* TiS2 [P-3m1, No. 164], +1.5% biaxial strain in the (0001) plane, other dimensions held: PBE+D3(BJ) average nearest-neighbor distance ⟨dNN⟩ 2.420 Å, shortest center-to-vertex distance in the S coordination polyhedron 2.420 Å, first-shell S bond distance (max.) 2.420 Å
* MgGe2TiTe5 [P3m1, No. 156], +0.75% shear strain between [1-100] and [0001]: rev-vdW-DF2 average nearest-neighbor distance ⟨dNN⟩ 2.810 Å, shortest center-to-vertex distance in the Ge coordination polyhedron 2.826 Å, first-shell Ge bond distance (max.) 3.189 Å
* Cu2Se [Fm-3m, No. 225], on the lattice of Cu2S: GGA-PBE average nearest-neighbor distance ⟨dNN⟩ 2.424 Å, Se-site bond length averaged over the 8 nearest neighbours 2.424 Å
* Ti2CoAuP2 [Pmn2_1, No. 31], on the lattice of Mn2CoAuP2: GGA-PBE average nearest-neighbor distance ⟨dNN⟩ 2.376 Å, mean first-shell distance at the Ti site 2.819 Å